crystal	space group	case	method	remark	result
m-hafnium dioxide	-	hafnium-site rhodium, spin magnetic moments of 0 and 1 μB in charge states -3 and -4, respectively, metastable in charge state -3	HSE06	a lower electronic state was found; one charge is never the lowest (negative U); the host also self-traps holes; such values missed their lab check	FWHM at 0 K of the luminescence from hole capture by a centre of charge -4 0.49 eV
silicon (Si)	-	complex of a substitutional arsenic atom and a substitutional carbon atom, net spin moment: 1 μB for charge 0, 0 μB for charge -1	r2SCAN	the pair isn't bound at some charges; such values missed their lab check	FWHM at 0 K of the luminescence from hole capture by a centre of charge -1 0.14 eV
α-quartz silicon dioxide	-	silicon-site chromium, net spin moment: 2 μB for charge 0, 3 μB for charge -1	HISS	such values missed their lab check	0 K emission peak width (FWHM) for capture of a CBM electron by the 0 charge state 0.64 eV; FWHM at 0 K of the luminescence from hole capture by a centre of charge -1 0.65 eV
β-silicon nitride	-	iron interstitial defect, spin magnetic moments of 2 and 3 μB in charge states 0 and -1, respectively, metastable in charge state 0	DD-r2SCAN	a lower electronic state was found; such values missed their lab check	0 K emission peak width (FWHM) for capture of a CBM electron by the 0 charge state 0.40 eV; FWHM at 0 K of the luminescence from hole capture by a centre of charge -1 0.46 eV
4H-silicon carbide	P6_3mc	silicon-site palladium, hexagonal Si site, spin moment 0 μB in charge state +2 and 1 μB in charge state +1	DD-r2SCAN	such values missed their lab check	0 K emission peak width (FWHM) for capture of a CBM electron by the +2 charge state 0.35 eV
HfSiO4	I41/amd	vacancy of O, net spin 1 μB at charge -1 and 0 μB at charge -2	r2SCAN	one charge is never the lowest (negative U); the spin is unsure; a lower electronic state was found; such values missed their lab check	FWHM at 0 K of the luminescence from hole capture by a centre of charge -2 0.50 eV
gallium(III) nitride (GaN)	-	gallium-site copper, net spin moment: 3 μB for charge +1, 2 μB for charge 0	r2SCAN	such values missed their lab check	0 K emission peak width (FWHM) for capture of a CBM electron by the +1 charge state 0.32 eV
β-gallia	C2/m	missing gallium atom, Ga sublattice position coordinated by 4 O atoms, mean separation 1.84 Å, total spin magnetization 1 μB (charge state 0), 2 μB (charge state -1), metastable state of the 0 defect	DD-r2SCAN	one charge is never the lowest (negative U); may be a broken-symmetry spin state; such values missed their lab check	0 K emission peak width (FWHM) for capture of a CBM electron by the 0 charge state 0.66 eV
monoclinic zirconium oxide	-	zirconium-site tungsten, net spin moment: 0 μB for charge +2, 1 μB for charge +1	r2SCAN	the host also self-traps holes; such values missed their lab check	FWHM at 0 K of the luminescence from hole capture by a centre of charge +1 0.52 eV